compound	system	method	remark	result
wurtzite-type Al₀.₇₅Sc₀.₂₅N with boron substituted on 4.17% of the cation sites	stress-free, one quasi-random Al34Sc12B2N48 cell, single domain	r²SCAN	the same calculation in r2SCAN+rVV10 missed its lab check	piezoelectric coefficient d33 13.6 pm/V; piezoelectric coefficient d31 -5.0 pm/V; piezoelectric coefficient d15 -1.7 pm/V; clamped-film piezoelectric coefficient d33,f along c 8.49 pm/V
Be-substituted polar orthorhombic Hf₀.₅Zr₀.₅O₂ with Be on 9.38% of cation sites and 4.69% of the O sites vacant to compensate it	stress-free, one quasi-random Zr15Hf14Be3O61 cell, single domain, axis 1 the long one and 3 along the polarization as counted from fluorite	HSE	not checked against measurements	piezoelectric coefficient d33 -0.4 pm/V; piezoelectric coefficient d31 -3.1 pm/V; piezoelectric coefficient d32 -1.6 pm/V; piezoelectric coefficient d15 -1.1 pm/V; piezoelectric coefficient d24 4.8 pm/V; clamped-film piezoelectric coefficient d33,f along c -1.86 pm/V
Sr-substituted polar orthorhombic Hf₀.₇₅Zr₀.₂₅O₂ with Sr on 3.12% of cation sites and 1.56% of the O sites vacant to compensate it	stress-free, one quasi-random Hf23Zr8SrO63 cell, single domain, axis 1 the long one and 3 along the polarization as counted from fluorite	HSE	not checked against measurements	piezoelectric coefficient d33 -1.6 pm/V; piezoelectric coefficient d31 -3.6 pm/V; piezoelectric coefficient d32 -2.3 pm/V; piezoelectric coefficient d15 -3.8 pm/V; piezoelectric coefficient d24 5.3 pm/V; clamped-film piezoelectric coefficient d33,f along c -3.27 pm/V
wurtzite-structure AlN containing 16.7 at.% indium and 16.7 at.% gadolinium relative to total cations	stress-free, one quasi-random Al32In8Gd8N48 cell, single domain	DFT-LDA	the same calculation in r2SCAN+rVV10 missed its lab check	piezoelectric coefficient d33 9.4 pm/V; piezoelectric coefficient d31 -4.3 pm/V; piezoelectric coefficient d15 -6.0 pm/V; clamped-film piezoelectric coefficient d33,f along c 5.85 pm/V
Fe-substituted polar orthorhombic ZrO₂ with Fe on 18.8% of cation sites and 4.69% of the O sites vacant to compensate it	stress-free, one quasi-random Zr26Fe6O61 cell, single domain, axis 1 the long one and 3 along the polarization as counted from fluorite	r²SCAN	not checked against measurements	piezoelectric coefficient d33 -5.4 pm/V; piezoelectric coefficient d31 -8.6 pm/V; piezoelectric coefficient d32 -3.3 pm/V; piezoelectric coefficient d15 -9.9 pm/V; piezoelectric coefficient d24 10.0 pm/V; clamped-film piezoelectric coefficient d33,f along c -7.78 pm/V
wurtzite-type Al₀.₆₇Sc₀.₃₃N with indium substituted on 12.5% of the cation sites	stress-free, one quasi-random Al26Sc16In6N48 cell, single domain	DFT-LDA	the same calculation in r2SCAN+rVV10 missed its lab check	piezoelectric coefficient d33 26.9 pm/V; piezoelectric coefficient d31 -9.9 pm/V; piezoelectric coefficient d15 -3.2 pm/V; clamped-film piezoelectric coefficient d33,f along c 13.15 pm/V
Pca21-phase Hf₀.₅Zr₀.₅O₂ doped with 3.12% La and 3.12% Sc (cation-site basis) and containing 1.56% compensating O vacancies (O-site basis)	stress-free, one quasi-random Hf15Zr15LaScO63 cell, single domain, axis 1 the long one and 3 along the polarization as counted from fluorite	r²SCAN+rVV10	not checked against measurements	piezoelectric coefficient d33 -2.5 pm/V; piezoelectric coefficient d31 -1.9 pm/V; piezoelectric coefficient d32 -3.2 pm/V; piezoelectric coefficient d15 -2.6 pm/V; piezoelectric coefficient d24 6.9 pm/V; clamped-film piezoelectric coefficient d33,f along c -4.10 pm/V
Ca-substituted polar orthorhombic ZrO₂ with Ca on 3.12% of cation sites and 1.56% of the O sites vacant to compensate it	stress-free, one quasi-random Zr31CaO63 cell, single domain, axis 1 the long one and 3 along the polarization as counted from fluorite	r²SCAN	not checked against measurements	piezoelectric coefficient d33 -1.5 pm/V; piezoelectric coefficient d31 -2.9 pm/V; piezoelectric coefficient d32 -3.4 pm/V; piezoelectric coefficient d15 -3.4 pm/V; piezoelectric coefficient d24 8.5 pm/V; clamped-film piezoelectric coefficient d33,f along c -3.45 pm/V
P6_3mc ZnO	stress-free, single domain	DFT-LDA	may be wrong, to judge by measurements	piezoelectric coefficient d33 11.7 pm/V; piezoelectric coefficient d31 -5.9 pm/V; piezoelectric coefficient d15 -14.1 pm/V; clamped-film piezoelectric coefficient d33,f along c 5.51 pm/V
polar orthorhombic (Pca21) HfO2 with Tb on 12.5% of the cation sites and compensating vacancies on 3.12% of the O sites	stress-free, one quasi-random Hf28Tb4O62 cell, single domain, axis 1 the long one and 3 along the polarization as counted from fluorite	HSE	not checked against measurements	piezoelectric coefficient d33 -0.8 pm/V; piezoelectric coefficient d31 -0.2 pm/V; piezoelectric coefficient d32 -2.2 pm/V; piezoelectric coefficient d15 1.5 pm/V; piezoelectric coefficient d24 7.2 pm/V; clamped-film piezoelectric coefficient d33,f along c -1.60 pm/V
wurtzite-type GaN with dysprosium substituted on 4.17% of the cation sites	stress-free, one quasi-random Ga46Dy2N48 cell, single domain	r²SCAN	the same calculation in r2SCAN+rVV10 missed its lab check	piezoelectric coefficient d33 3.1 pm/V; piezoelectric coefficient d31 -1.6 pm/V; piezoelectric coefficient d15 -3.2 pm/V; clamped-film piezoelectric coefficient d33,f along c 2.24 pm/V
wurtzite-structure GaN containing 4.17 at.% lithium and 4.17 at.% niobium relative to total cations	stress-free, one quasi-random Ga44Li2Nb2N48 cell, single domain	r²SCAN+rVV10	this method missed its lab check	piezoelectric coefficient d33 3.3 pm/V; piezoelectric coefficient d31 -1.6 pm/V; piezoelectric coefficient d15 -3.1 pm/V; clamped-film piezoelectric coefficient d33,f along c 2.44 pm/V